DFT results

BaFeH2P3O11 (No. 1)
functional: r2SCAN+U
average Bader charge of Ba: 1.73 e
average Bader charge of Fe: 2.07 e
average Bader charge of H: 0.67 e
average Bader charge of P: 3.88 e
average Bader charge of O: -1.53 e

Mg3Hf2In3 (No. 47)
functional: r2SCAN meta-GGA
average Bader charge of Mg: 1.42 e
average Bader charge of Hf: 0.03 e
average Bader charge of In: -1.44 e

Ti4W2Si3C3 (No. 15)
functional: r2SCAN meta-GGA
average Bader charge of Ti: 1.52 e
average Bader charge of W: 0.91 e
average Bader charge of Si: -0.82 e
average Bader charge of C: -1.82 e

AgBO2 (silver metaborate) (No. 12)
functional: r2SCAN meta-GGA
average Bader charge of Ag: 0.65 e
average Bader charge of B: 2.42 e
average Bader charge of O: -1.53 e

C10H18Cl3EuN2O5 (No. 2)
functional: r2SCAN+rVV10
average Bader charge of N: -1.34 e
average Bader charge of H: 0.39 e
average Bader charge of Eu: 2.16 e
average Bader charge of C: 0.20 e
average Bader charge of O: -1.26 e
average Bader charge of Cl: -0.74 e

Ba2Au4Ga3Ge (No. 115)
functional: r2SCAN meta-GGA
average Bader charge of Ba: 1.32 e
average Bader charge of Au: -0.93 e
average Bader charge of Ga: 0.35 e
average Bader charge of Ge: 0.03 e

ordered Hf1.5Zr0.5Cu (No. 99)
functional: r2SCAN meta-GGA
average Bader charge of Cu: -1.23 e

RbMnCl2F (P4/mmm)
functional: r2SCAN+U
average Bader charge of Rb: 0.87 e
average Bader charge of Mn: 1.55 e
average Bader charge of Cl: -0.79 e
average Bader charge of F: -0.83 e

Y3Zn3Si (No. 44)
functional: r2SCAN meta-GGA
average Bader charge of Y: 1.56 e
average Bader charge of Zn: -1.12 e
average Bader charge of Si: -1.32 e

C8H5CuN2O2 (No. 14)
functional: r2SCAN+rVV10
average Bader charge of Cu: 0.69 e
average Bader charge of C: 0.34 e
average Bader charge of O: -1.25 e
average Bader charge of N: -0.86 e
average Bader charge of H: 0.16 e

Na2Au2P2S6 (C2)
functional: r2SCAN meta-GGA
average Bader charge of Na: 0.89 e
average Bader charge of Au: 0.11 e
average Bader charge of P: 1.24 e
average Bader charge of S: -0.75 e

Na2(SH)(SeH) (No. 26)
functional: r2SCAN meta-GGA
average Bader charge of Na: 0.85 e
average Bader charge of H: -0.09 e
average Bader charge of Se: -0.74 e
average Bader charge of S: -0.78 e

Ba2Bi3 (No. 127)
functional: r2SCAN+rVV10
average Bader charge of Ba: 1.24 e
average Bader charge of Bi: -0.83 e

Ni3Pt4 (R3)
functional: r2SCAN meta-GGA
average Bader charge of Ni: 0.41 e
average Bader charge of Pt: -0.31 e

CeFe2Ge2 (I4/mmm)
functional: r2SCAN meta-GGA
average Bader charge of Ce: 1.46 e
average Bader charge of Fe: 0.19 e
average Bader charge of Ge: -0.93 e

Au2SbS2 (No. 12)
functional: r2SCAN+rVV10
average Bader charge of Au: 0.10 e
average Bader charge of Sb: 0.81 e
average Bader charge of S: -0.50 e